Calculated properties

Compound, Symmetry, Case, Method, Density of states N(E) averaged over approximately E_F ± 0.4 eV [states/eV per atom]
AsNi2PRh2, No. 99, "point defect Pt_Rh (next to 1 P), 1/8 substitution", hybrid DFT (HSE06), 0.178
Ti4TaRu3Cu2, Cm, -, DFT-PBEsol, 0.683